Compound & Space group & Case & Method & Remark & Result \\
\hline
tetragonal MgZrNi$_2$Bi$_2$ (110) & I$\bar{4}$2d, tetragonal & 10.9 Å thick layer & hybrid DFT (HSE06) & - & electron affinity χ 3.8 eV \\
rhombohedral InGaCrAlO$_6$ & R3, rhombohedral & - & OFR2 & - & volume 10 Å³ per atom \\
Fe2Pd8Sb & C2/m & - & hybrid DFT (HSE06) & - & net magnetization 0.8 μB per atom \\
CdSe & Fm-3m & Hg substituting for Cd, 1 in 16 & DFT (r2SCAN) & doubtful & DOS within ~0.4 eV of E$_F$ 0.173 states/eV per atom \\